Calculated properties

B2 PtAl (Pm-3m), (110) surface, 4.3 Å film; GGA-PBEsol; surface energy: 1.34 J/m²
rhombohedral TiNbRu4Al2 (11-20) (R-3m), 4.3 Å thin film; GGA-PBEsol; surface energy: 2.65 J/m²
HgZnS2 (P3m1), (11-20) surface, 5.9 Å film; GGA-PBE (remark: doubtful: it includes the strain energy of another functional's geometry); surface energy: 0.20 J/m²
2H-Ag (0001), 7.2 Å thin film; r²SCAN (remark: doubtful: it includes the strain energy of another functional's geometry); surface energy: 0.94 J/m²; vs lab value: Ag (Fm-3m): mean surface energy = 1.14 J/m² (crystal-vapor)
orthorhombic KNaLi2Te2 (110) (Pmma), 7.0 Å thin film; SevenNet-l3i5 (machine-learned potential); surface energy: 0.31 J/m²
triclinic Na2LiNi3O6 (001) (P-1), 18.6 Å thin film; r²SCAN (remark: doubtful: it includes the strain energy of another functional's geometry); surface energy: 0.69 J/m²
orthorhombic MnNi2Ge2 (001) (Cmcm), 5.0 Å thin film; PET-OMat-S (machine-learned potential); surface energy: 0.84 J/m²
cubic FeSi2 (111) (Fm-3m), 12.4 Å thin film; MACE-MPA-0 (machine-learned potential); surface energy: 1.17 J/m²
triclinic La3SiI5 (100) (P-1), 7.8 Å thin film; r²SCAN; surface energy: 0.26 J/m²
Cs2SnBr2I4 (Imm2), (110) surface, 13.7 Å film; RPBE (remark: doubtful: it includes the strain energy of another functional's geometry); surface energy: 0.02 J/m²
orthorhombic PtPd5Si3 (010) (Amm2), 11.1 Å thin film; MACE-MPA-0 (machine-learned potential); surface energy: 1.42 J/m²
tetragonal CoNiSi4 (101) (P4/mmm), 6.2 Å thin film; PET-MAD-S 1.6 (machine-learned potential); surface energy: 1.50 J/m²
rhombohedral ordered Mg0.5Zn0.5Se (11-20) (R3m), 8.2 Å thin film; RPBE (remark: doubtful: it includes the strain energy of another functional's geometry); surface energy: 0.26 J/m²
rock-salt SnSe (110) (Fm-3m), 6.3 Å thin film; SevenNet-l3i5 (machine-learned potential); surface energy: 0.43 J/m²
monoclinic Ni2Cu3 (001) (C2/m), 12.0 Å thin film; r2SCAN+rVV10 (remark: doubtful: it includes the strain energy of another functional's geometry); surface energy: 2.84 J/m²
fluorite-type CoSi2 (110) (Fm-3m), 9.4 Å thin film; r²SCAN; surface energy: 1.96 J/m²
tetragonal ordered CsCl0.2Br0.8 (100) (I4/m), 5.6 Å thin film; GGA-PBE (remark: doubtful: it includes the strain energy of another functional's geometry); surface energy: 0.14 J/m²
trigonal Nb2CN (10-10) (P-3m1), 10.4 Å thin film; PET-MAD-S 1.6 (machine-learned potential); surface energy: 2.53 J/m²
GeSiO4 (Pc), (010) surface, 14.1 Å film; GGA-PBEsol; surface energy: 1.52 J/m²
Al2BN3 (Cmc21), (100) surface, 4.5 Å film; LDA (remark: doubtful: it includes the strain energy of another functional's geometry); surface energy: 3.02 J/m²
monoclinic In2AlPAs2 (010) (Cm), 6.2 Å thin film; LDA; surface energy: 0.82 J/m²
Mg3ZnO4 (C2/m), (010) surface, 6.0 Å film; PET-OMat-S (machine-learned potential); surface energy: 1.84 J/m²
orthorhombic PtNiGeSi (010) (Pmc2_1), 17.7 Å thin film; GGA-PBEsol; surface energy: 1.99 J/m²
orthorhombic W3GeSi5 (010) (Fmm2), 13.8 Å thin film; r²SCAN (remark: doubtful: it includes the strain energy of another functional's geometry); surface energy: 2.48 J/m²